1. diamond cubic Si (space group No. 227), substitutional Ta (Ta_{Si}), RTA at 300 K, 1×10²⁰ cm⁻³ defects in the +1 charge state, Ta displaced from the lattice site on relaxation, without phonon–carrier scattering: HSE06 (partly with r2SCAN force constants) + T-matrix and Boltzmann transport (remark: the same calculation in r2SCAN missed its lab check on dopants that give free carriers; from a small supercell, whose images affect the defect strongly) vibrational frequency below which modes carry 50% of the phonon heat flux 1.1 THz, Λph at 50% cumulative κph 1100 nm
2. α-Al2O3 (space group No. 167), Sb incorporated on the Al sublattice (Sb_{Al}), q = +2, defect density 1×10²⁰ cm⁻³, RTA at 300 K, without phonon-carrier scattering: HSE06 (partly with r2SCAN force constants) + T-matrix and Boltzmann transport (remark: the same calculation in r2SCAN missed its lab check on dopants that give free carriers; the defect's scattering is probably a little low) vibrational frequency below which modes carry 50% of the phonon heat flux 3.9 THz, Λph at 50% cumulative κph 44 nm